{"compound": "Mn2CrO4", "space_group": "C2/c", "method": "r²SCAN", "mass density [g/cc]": 4.95, "formation energy ΔEcp relative to the most competing phases [meV atom⁻¹]": 7, "atomisation energy per atom [eV atom⁻¹]": 5.24}
{"compound": "Zr8Mg", "space_group": "C2/m", "method": "r²SCAN", "mass density [g/cc]": 5.99, "formation energy ΔEcp relative to the most competing phases [meV atom⁻¹]": 34, "atomisation energy per atom [eV atom⁻¹]": 5.22, "N(EF) [per eV per atom]": 0.83}
{"compound": "TiLi8S6", "space_group": "P63cm", "method": "r²SCAN", "mass density [g/cc]": 1.80, "formation energy ΔEcp relative to the most competing phases [meV atom⁻¹]": 19, "atomisation energy per atom [eV atom⁻¹]": 3.84}
{"compound": "pseudobrookite TiFe2O5", "method": "r2SCAN+U", "mass density [g/cc]": 4.34, "formation energy ΔEcp relative to the most competing phases [meV atom⁻¹]": 28, "lab value": "density 4.36 g/cm³ (pseudobrookite, from X-ray cell)"}
{"compound": "InSe", "space_group": "I4/mmm", "method": "r2SCAN+rVV10", "mass density [g/cc]": 6.52, "formation energy ΔEcp relative to the most competing phases [meV atom⁻¹]": 41, "atomisation energy per atom [eV atom⁻¹]": 3.27, "lab value": "InSe (phase not stated): density 5.55 g/cm³"}
{"compound": "PtLa2", "space_group": "R-3m", "method": "r²SCAN", "mass density [g/cc]": 7.80, "formation energy ΔEcp relative to the most competing phases [meV atom⁻¹]": 66, "atomisation energy per atom [eV atom⁻¹]": 5.37, "N(EF) [per eV per atom]": 1.19}
{"compound": "Al2Pd", "space_group": "Fm-3m", "method": "r²SCAN", "mass density [g/cc]": 5.18, "formation energy ΔEcp relative to the most competing phases [meV atom⁻¹]": 39, "atomisation energy per atom [eV atom⁻¹]": 4.39, "N(EF) [per eV per atom]": 0.37}
{"compound": "TiGeO4", "space_group": "Cmmm", "method": "r2SCAN+U+rVV10", "mass density [g/cc]": 5.19, "formation energy ΔEcp relative to the most competing phases [meV atom⁻¹]": 11}
{"compound": "SnIn3O6", "space_group": "R-3", "system": "spin-unpolarized", "method": "r²SCAN", "mass density [g/cc]": 6.88, "atomisation energy per atom [eV atom⁻¹]": 4.45, "N(EF) [per eV per atom]": 0.087}
{"compound": "A15 Cr3Si", "method": "r²SCAN", "mass density [g/cc]": 6.67, "formation energy ΔEcp relative to the most competing phases [meV atom⁻¹]": -17, "atomisation energy per atom [eV atom⁻¹]": 3.94, "N(EF) [per eV per atom]": 0.58, "lab value": "density 6.53 g/cm³ (A15)"}
{"compound": "Y8P3S4", "space_group": "R-3m", "method": "r²SCAN", "mass density [g/cc]": 4.48, "formation energy ΔEcp relative to the most competing phases [meV atom⁻¹]": 16, "atomisation energy per atom [eV atom⁻¹]": 5.67, "N(EF) [per eV per atom]": 0.37}
{"compound": "OsCuBa2O6", "space_group": "I4/mmm", "method": "r²SCAN", "mass density [g/cc]": 7.78, "formation energy ΔEcp relative to the most competing phases [meV atom⁻¹]": 16, "atomisation energy per atom [eV atom⁻¹]": 5.26, "N(EF) [per eV per atom]": 0.60}
{"compound": "ordered Mg0.5Hg0.25Zn0.25S", "space_group": "Pmn21", "method": "r²SCAN", "mass density [g/cc]": 4.06, "formation energy ΔEcp relative to the most competing phases [meV atom⁻¹]": 27, "atomisation energy per atom [eV atom⁻¹]": 3.26}
{"compound": "Al2HgS4", "space_group": "I-4", "method": "r2SCAN+rVV10", "mass density [g/cc]": 4.07, "formation energy ΔEcp relative to the most competing phases [meV atom⁻¹]": -17, "atomisation energy per atom [eV atom⁻¹]": 3.92, "lab value": "density 4.11 g/cm³ (tetragonal, chalcopyrite type, X-ray density)"}
{"compound": "Zn2LiRbO3", "space_group": "P42/mnm", "method": "r²SCAN", "mass density [g/cc]": 4.96, "formation energy ΔEcp relative to the most competing phases [meV atom⁻¹]": -14, "atomisation energy per atom [eV atom⁻¹]": 3.65}
{"compound": "SrPtSn3", "space_group": "I4mm", "method": "r²SCAN", "mass density [g/cc]": 8.07, "formation energy ΔEcp relative to the most competing phases [meV atom⁻¹]": -3, "atomisation energy per atom [eV atom⁻¹]": 4.10, "N(EF) [per eV per atom]": 0.33}